Q: What does PBEsol give for a neutral Hg monovacancy in SnHgRbCs (#38) (32-atom cell) (remark: doubtful)?
A: The total spin moment per cell is 0.280 μB and the largest atomic spin magnetic moment is 0.038 μB.

Q: What does LDA give for Ta substituting for Al in CuAlTe2 (I-42d) (1 in 8)?
A: The total spin moment per cell is 2.002 μB and the largest atomic spin magnetic moment is 1.110 μB.

Task: estimate the MS-PBEl result for N at the O position in fluorite americium dioxide (1 in 16).
Answer: total spin moment per cell 39 μB and largest atomic spin magnetic moment 5.263 μB

Task: estimate the N12 result for W at the Cd position in stannite-type SnCdCu₂Te₄ (1 in 4) (remark: doubtful: the moment doesn't fit the electron count, so bands are partly filled on this k-mesh).
Answer: total spin moment per cell 0.754 μB and largest atomic spin magnetic moment 0.449 μB

Q: What does r²SCAN give for Ge at the Al position (site 1 of 2) in AlScN₂ (#156) (1 in 8) (remark: doubtful: the moment doesn't fit the electron count, so bands are partly filled on this k-mesh)?
A: The total spin moment per cell is 0.500 μB and the largest atomic spin magnetic moment is 0.066 μB.

Q: What does LDA give for Ag at the Al position in scandium aluminate perovskite (#62) (1 in 8)?
A: The total spin moment per cell is 2 μB and the largest atomic spin magnetic moment is 0.753 μB.

Task: estimate the LDA result for a neutral Cu interstitial in B3 titanium carbide (54-atom cell) (remark: doubtful).
Answer: total spin moment per cell 0.000 μB and largest atomic spin magnetic moment 0.000 μB

Task: estimate the r²SCAN result for Cl at the O position (2-fold site) in alpha-uranium trioxide (#164) (1 in 27).
Answer: total spin moment per cell 1 μB and largest atomic spin magnetic moment 0.739 μB

Task: estimate the rVV10 result for Ti substituting for As (3-fold site) in As2Se3 (C2/m) (1 in 12) (remark: doubtful).
Answer: total spin moment per cell 0.247 μB and largest atomic spin magnetic moment 0.118 μB

Task: estimate the r2SCAN+rVV10 result for a neutral H interstitial in CaInCl3 (Cmcm) (30-atom cell).
Answer: total spin moment per cell 1 μB and largest atomic spin magnetic moment 0.173 μB

Task: estimate the PBEsol+SOC result for La substituting for Ti in rutile TiO2 (P42/mnm) (25% La).
Answer: total spin moment per cell 0.999 μB, largest atomic spin magnetic moment 0.585 μB and largest orbital moment magnitude on any atom 0.001 μB

Q: What does revTPSS give for a substitutional Be dopant (site 2 of 3) in open-framework silicon (Si24) (1.67% Be)?
A: The total spin moment per cell is 0.000 μB and the largest atomic spin magnetic moment is 0.000 μB.

Task: estimate the r²SCAN result for a neutral O monovacancy (site 1 of 3) in Gd₂Si₂O₇ (gadolinium pyrosilicate) (#12) (33-atom cell).
Answer: total spin moment per cell 42 μB and largest atomic spin magnetic moment 6.751 μB

Task: estimate the HLE16 result for a neutral Sc-on-Na antisite (site 2 of 2) in ScLiNa₂Cl₆ (#146) (40-atom cell).
Answer: total spin moment per cell 1.993 μB and largest atomic spin magnetic moment 0.632 μB

Q: What does HSE06+D3(BJ) give for Sr substituting for Bi (site 3 of 3) in BiTe (P-3m1) (1 in 18) (remark: doubtful: a missing or small moment may come from starting with too little spin, or none)?
A: The total spin moment per cell is 0.000 μB and the largest atomic spin magnetic moment is 0.000 μB.

Task: estimate the vdW-DF2 result for Bi substituting for Mn in Sr2MnTe2F2 (P-4m2) (1 in 4).
Answer: total spin moment per cell 4 μB and largest atomic spin magnetic moment 4.281 μB

Q: What does r²SCAN give for Mn at the Cr position in IrCrTi₂ (#123) (25% Mn) (remark: doubtful)?
A: The total spin moment per cell is 2.584 μB and the largest atomic spin magnetic moment is 1.405 μB.

Q: What does PBEsol give for Pt at the Mg position (site 2 of 2) in Mg₂SiO₄ (magnesium orthosilicate) (#164) (25% Pt)?
A: The total spin moment per cell is 2 μB and the largest atomic spin magnetic moment is 1.224 μB.

Task: estimate the MS2 result for a neutral Li monovacancy in LiNaSiH₆ (#149) (72-atom cell).
Answer: total spin moment per cell 1 μB and largest atomic spin magnetic moment 0.041 μB

Task: estimate the PBEsol result for Zn substituting for Zr in ZrO2 (P42/nmc) (1 in 8).
Answer: total spin moment per cell 2 μB and largest atomic spin magnetic moment 0.224 μB

Task: estimate the PBEsol+SOC result for Li substituting for C in rhombohedral graphite (C) (R-3m) (1 in 64) (remark: doubtful: the moment doesn't fit the electron count, so bands are partly filled on this k-mesh).
Answer: total spin moment per cell 2.397 μB, largest atomic spin magnetic moment 0.347 μB and largest orbital moment magnitude on any atom 0.000 μB

Q: What does r²SCAN give for Ge at the N position (site 2 of 2) in Mg₃N₂ (magnesium nitride) (#206) (1 in 16)?
A: The total spin moment per cell is 1 μB and the largest atomic spin magnetic moment is 0.258 μB.

Task: estimate the LAK result for Br at the O position (site 1 of 3) in a sheet of AsO₂ (arsenic dioxide) (1 in 16).
Answer: total spin moment per cell 1 μB and largest atomic spin magnetic moment 0.411 μB

Q: What does LDA give for Br at the S position (site 6 of 10) in Sn₂Ti₂ZrS₁₀ (#156) (1 in 30) (remark: doubtful)?
A: The total spin moment per cell is 0.000 μB and the largest atomic spin magnetic moment is 0.000 μB.